{"compound": "SrZnUO5", "space_group": "C2/c", "method": "DFT (r2SCAN)", "volume [Å³ per atom]": 15.5}
{"compound": "CrKSe2", "space_group": "R-3m", "method": "DFT (r2SCAN)", "hole mass (in the ab plane) [m_e]": 1.3, "hole mass (along c) [m_e]": 6.0}
{"compound": "VSc5N6", "space_group": "C2/m", "method": "DFT (r2SCAN)", "bulk over shear modulus": 1.38, "longitudinal sound speed [km/s]": 9.57, "transverse sound speed [km/s]": 5.81, "mean sound speed [km/s]": 6.42, "Debye temperature [K]": 862, "minimum lattice thermal conductivity [W/(m K)]": 2.4}
{"compound": "L12 PdAu3", "space_group": "Pm-3m", "method": "DFT (r2SCAN)", "states at the Fermi level per eV per atom of its element (Pd 4d)": 0.23, "states at the Fermi level per eV per atom of its element (Au 5d)": 0.13}